First-principles data

Formula & Space group & System & Theory & Remark & Charge-state transition level (2-/0) referenced to the VBM [eV] & Charge-state transition level (2-/0) under the CBM [eV] & Charge-state transition level (4-/2-) referenced to the VBM [eV] & Charge-state transition level (4-/2-) under the CBM [eV] \\
\hline
BaTe4O9 & C2/c & interstitial Te & r2SCAN with HSE06 band edges & further charges may be stable & 2.78 & 1.52 & 3.56 & 0.74 \\